Simulation summary

## Hg₄SSe₂Te (Cmmm, orthorhombic)
LDA+U+SOC results
density of electronic states g(E) within roughly 0.2 eV on either side of the Fermi level: 0.515 states/eV per atom

## L12 NbRh₃
DFT (LDA) results
density of electronic states g(E) within roughly 0.2 eV on either side of the Fermi level: 0.548 states/eV per atom
Fermi-surface average of vF: 5.441 10⁵ m/s